When non-polar orthorhombic (Pbcn) HfO2 with Y on 6.25% of the cation sites, Ce on 3.12% of the cation sites and compensating vacancies on 1.56% of the O sites (stress-free, one quasi-random Hf29Y2CeO63 cell) is calculated with HSE06 on r²SCAN+rVV10 geometries (remark: not checked against measurements), the energy relative to the polar o-phase (Pca2_1) is 35.1 meV per formula unit.
When C on S's site in 2H-MoS2 (space group P63/mmc) (2H polytype, at the measured lattice, charge -2, atom: S with 3 Mo at 2.42 Å and 1 C at 2.76 Å, 2.8 Å from the defect) is calculated with r²SCAN ΔSCF (remark: such values missed their lab check, which had only other elements), the change in sulfur 2p binding energy from its perfect-crystal value is -1.14 eV, the initial-state component of the sulfur 2p XPS chemical shift, referenced to the defect-free host is -1.06 eV and the final-state term of the S 2p CLS (referenced to the defect-free bulk) is -0.08 eV.
When a near-interface N dangling bond back-bonded to three Ga atoms in Al2SiO5/GaN(0001) (1.2 Å into the GaN from interface 2, the N face, (000-1), of GaN against Al2SiO5) is calculated with r2SCAN (remark: one site in one model; the same calculation in HSE06 failed its lab check on Si and SiC), the 0/-1 CTL relative to the GaN VBM is 0.84 eV.
We ran r2SCAN on the non-symmetric 67° GB on (-1 3 -1)_1/(-2 0 1)_2 in TiSi2 (Strukturbericht C54) (with a the shortest axis and c the longest) and found that its areal excess volume is 0.07 angstrom, its minimum Si-Si distance is 2.35 angstrom, its shortest Si–Ti interatomic distance is 2.45 angstrom and its minimum Ti-Ti distance is 2.80 angstrom.
We ran ωB97M-V/C-PCM//B3LYP-D4 on the breaking of the silicon–oxygen bond of SiF3-OSi(OH)3, a cluster mimicking SiO2, by the F⁻ anion with the NH4⁺ cation in water (3 further explicit waters, etchant at 1 mol/L, its parts already together, associative path) (remark: this method missed its lab check; the change with temperature is unreliable) and found that its log10 of the pseudo-first-order Eyring rate constant per bond in s⁻¹ at 80 °C and 1 mol/L preassociated etchant is 6.1.
We ran HSE06 on an O vacancy with 2 N in place of 2 O beside it near the interface of amorphous Al2O3 on amorphous InGaZn4O7 (0.2 Å into the amorphous Al2O3 from interface 1) (remark: one site in one model; a metastable level; the glass itself may hold the carrier; a nearby site is lower; a lower state of another sort isn't counted; includes a wider rearrangement of the stack; this method missed its lab check) and found that its thermodynamic transition level ε(+2/+1) relative to the valence band maximum of amorphous InGaZn4O7 is 2.16 eV and its thermodynamic transition level ε(+1/0) relative to the valence band maximum of amorphous InGaZn4O7 is 1.74 eV.
We ran r2SCAN on antipolar orthorhombic (Pbca) Hf0.5Zr0.5O2 with Sc on 6.25% of the cation sites and compensating vacancies on 1.56% of the O sites (clamped to the polar phase's (111) plane at +1% biaxial strain, in its own lowest orientation, one quasi-random Hf15Zr15Sc2O63 cell) (remark: not checked against measurements) and found that its energy difference from the polar Pca2_1 film, E − E_film(Pca2_1) is -7.2 meV per formula unit.
We ran CCSD(T)//ωB97X-D3(BJ) on the dissociation of an isolated ZrOF2 molecule into ZrF2 and O⁻ upon capture of a free electron (remark: not checked against measurements; a ground state's spin is unsure) and found that its thermochemical threshold at 0 K is 6.21 eV.
When gaseous GaF3⁻ (doublet, anion of: gallium trifluoride) is calculated with ωB97X-D3(BJ), the Ga(center)–F(ligand) distance is 1.826 angstrom and the angle between two Ga–F bonds is 107 deg.
When the reaction CH3O3S* + H2 → MeSO3H + H* at a full inhibitor layer of methanesulfonic acid (bound by MeSO3H → CH3SO3* + ½ H2; 5.4 per nm²) on clean Cu(111) (1.48 nm² cell) is calculated with r²SCAN+rVV10, the H–O separation at the saddle point for the bond that forms is 1.28 angstrom, the H-H distance at the transition state, for a bond that the reaction breaks is 1.00 angstrom, the smallest of the 3 scissile oxygen–copper bond distances at the transition state is 2.08 angstrom, the longest oxygen–copper distance in the transition state among the 3 such bonds broken in the reaction is 3.22 angstrom, the lower limit of the transition-state imaginary frequency is 957 cm^-1 and the ZPE contribution to the energy of the transition state measured from the separated reactants is 0.07 eV.
We ran HSE06 on interstitial H in amorphous In-Ga oxide (In:Ga = 1:1) (180-atom sample no. 3, Fermi level at the conduction band minimum, against ½H2) (remark: a learned potential made the glass; not checked against measurements; includes a lasting rearrangement of the glass) and found that its defect formation energy at the lowest-energy site (q = -1, OH beside two trapped electrons) is 0.26 eV.
When an isolated pair of neutral F and Tl atoms (lowest electronic state found, classical scattering by the repulsive part of the potential, by centre-of-mass energy) is calculated with scalar-relativistic PBE0 (remark: not checked against measurements), the elastic momentum-transfer cross section Qm at 100 eV is 3.46 Å², the elastic momentum-transfer cross section Qm at 300 eV is 2.10 Å², the elastic momentum-transfer cross section Qm at 1000 eV is 1.08 Å² and the elastic momentum-transfer cross section Qm at 3000 eV is 0.527 Å².
When cleavage of the MoBr(CO)3–CO bond in gas-phase MoBr(CO)4 is calculated with r²SCAN-D4//ωB97X-D3(BJ) (remark: not checked against measurements), the 0 K bond dissociation energy is 1.21 eV.
When the reaction Ru(CO)3(tmm·H)* + H2 → RuH(CO)3* + tmm·H2 on amorphous TiO2 at a coverage of 4.1 OH/nm² after conversion of one O-H* site to O-Ru(CO)3(tmm·H)* by Ru(tmm)(CO)3 with no gaseous byproduct (1.46 nm² cell, gas at 10 Pa) is calculated with transition-state theory on rev-vdW-DF2//r²SCAN+rVV10 (remark: not checked against measurements; one patch of a glass that a learned potential made; with estimated vibrations), the log10(net TOF / s⁻¹) at 150 °C, without competing reactions is -11.9, the log10(net TOF / s⁻¹) at 250 °C, without competing reactions is -9.0, the log10(net TOF / s⁻¹) at 350 °C, without competing reactions is -7.1 and the log10(net TOF / s⁻¹) at 450 °C, without competing reactions is -5.7.
We ran r²SCAN + SOC + Boltzmann transport with a constant mean free path on LaNiSi (space group I4_1md, No. 109) (r2SCAN structure) (remark: not checked against measurements) and found that its orbital MR (B ⊥ I, Bλ = 100 T nm, three-axis average) is 1.2 %, its orbital MR (B ⊥ I, Bλ = 1000 T nm, three-axis average) is 34 %, its longitudinal orbital magnetoresistance Δρ/ρ at Bℓ = 100 T nm, averaged over three axes is 0.40 % and its longitudinal orbital magnetoresistance Δρ/ρ at Bℓ = 1000 T nm, averaged over three axes is 8.6 %.
We ran r²SCAN+rVV10 on the reaction Si-O + H2O → Si-OH + H-O of one molecule with one Si-O bond in fluorosilicate glass (SiOF) with 7% F (modelled as Si36F8O68) (at one 1.62 Å bond picked for a low transition state, with the attacked Si bonded to 1 F and 3 O, and the leaving O to 2 Si at an angle of 135° to the bond) (remark: not checked against measurements; the glass is a bond-switching model) and found that its energy of the unreacted molecule adjacent to the bond vs. the isolated molecule and guest-free glass is -0.43 eV.
We ran r²SCAN+rVV10 on restructured a-Si3N4 with NH2 and NH groups after substituting F for 3.4 NH2 groups per nm² (1.16 nm² cell) (remark: from a provisional projection; one patch of a glass that a learned potential made) and found that its initial-state average ICOHP of the back bonds to N left unbroken, for surface Si that gains 1 added F neighbors is -7.82 eV and its ⟨ICOHP⟩ of intact Si–N backbonds, after modification, surface Si with 1 added F is -8.05 eV.
When an O atom (bonded to 3 In; 2.22 Å from the defect) at interstitial H (charge +1; as a hydroxyl; nearest metals In at 2.6 Å, In at 2.8 Å, In at 2.9 Å, In at 3.2 Å and In at 3.3 Å) in amorphous In2O3 is calculated with r2SCAN (remark: not checked against measurements; a learned potential made the glass; without the cell's charged background, about 0.2 eV higher per unit of positive charge; with the core hole its sign may differ), the ΔEB(O 1s, initial state) with respect to the pristine-film O average is -0.01 eV and the initial-state contribution to the O 1s binding energy shift, referenced to the same atom with no defect present is 0.14 eV.
When Re_Al in AlN (neutral, 1e20 defects/cm³, averaged over directions) is calculated with PBEsol (partly with r²SCAN force constants) + T-matrix and Boltzmann transport (remark: the same calculation in r2SCAN missed its lab check), the lattice thermal conductivity κL at 300 K in the mass-only approximation for defect scattering is 112 W/mK and the κ_lat at 300 K with the defect modeled as a pure force-constant perturbation is 181 W/mK.
When the reaction CHNH* → HCN* + H* on Al/Co-terminated CoAl(110) is calculated with harmonic transition-state theory on r²SCAN+rVV10//rev-vdW-DF2 (remark: the same calculation in rev-vdW-DF2 missed its lab check on barriers; the energy of spin polarization is rev-vdW-DF2's; the slab's lower magnetic state isn't used), the log10 of the forward rate coefficient in s⁻¹ at 200 °C is 0.9, the log10 of the forward rate coefficient in s⁻¹ at 300 °C is 3.1, the log10 of the forward rate coefficient in s⁻¹ at 400 °C is 4.7 and the common logarithm of the rate constant of the back reaction in s⁻¹ per site, at 300 °C and unit coverages is -3.7.
When the (Ge_Si + Co_i) complex in Si (charge +1, spin 1, about C2v symmetry, nucleus: Si with 3 Si at 2.35 Å and 1 Ge at 2.39 Å, 4.58 Å from the atom with the most spin, mean of 2 alike) is calculated with HSE06 (remark: the isotropic part lacks core polarization), the isotropic hyperfine interaction with the ²⁹Si nucleus is -3.55 MHz and the silicon-29 dipolar hyperfine coupling constant (A∥ − A_iso)/2 is -0.52 MHz.
When strontium interstitial in amorphous Si3N4 (charge 0, mean over cells' lowest sites) is calculated with r2SCAN (remark: not checked against measurements; a learned potential made the glass; the guest binds to a flaw of the glass in some cells), the solution energy referenced to bulk Sr is -1.81 eV and the E_sol vs. isolated Sr atom is -3.64 eV.
We ran r²SCAN + Boltzmann transport on Al-terminated CsCl-type NiAl(100) under a thin melt-quenched SiC layer (layer of 44 atoms per nm², mean of 2 samples, 131 Å² surface cell) (remark: this method missed its lab check on pure metals; a learned potential made the layer) and found that its drift-momentum loss fraction 1 − p on electron scattering (specular = 0) is 0.717 and its (ρ_film − ρ0)·t/2 for a thick film with two identical surfaces is 8.15 μΩ cm nm.
We ran HSE06 on r²SCAN geometries on InP (F-43m) with Te on 3.7% of the P sites (7.3×10²⁰ cm⁻³) (periodic array of neutral dopants, at the undoped r2SCAN+rVV10 lattice, no spin-orbit coupling) (remark: not checked against measurements) and found that its free-electron density normalized to the dopant density (n/N_dop) is 1 and its calculated Eg (undoped host) is 1.401 eV.